Calculated properties

CoPdSbAs (Pmm2), under biaxial strain of +2.4% in the (001) plane by LAK (remark: doubtful: the k-mesh, or the interpolation on it, may be too coarse) => electronic density of states near the Fermi level (within about 0.2 eV) 0.551 states/eV per atom
SnSi2 (I4/mmm), under biaxial strain of -2.25% in the (110) plane by PBEsol => electronic density of states near the Fermi level (within about 0.2 eV) 0.453 states/eV per atom, ⟨vF⟩ 12.96 10⁵ m/s, average of the two in-plane principal stresses (tension taken as positive) -3.878 GPa
AgNiAsBr (R3m) by r2SCAN => electronic density of states near the Fermi level (within about 0.2 eV) 0.673 states/eV per atom, ⟨vF⟩ 3.177 10⁵ m/s
Ag3In3SnSb (Pm), under biaxial strain of -1.2% in the (010) plane by LDA => electronic density of states near the Fermi level (within about 0.2 eV) 0.350 states/eV per atom, strain energy per atom 0.954 meV per atom, average of the two in-plane principal stresses (tension taken as positive) -0.755 GPa